Calculated properties

[PBEsol] BaC2 in C2/c, #15: mean bond length between the Ba site and its 10 nearest neighbours = 3.146 Å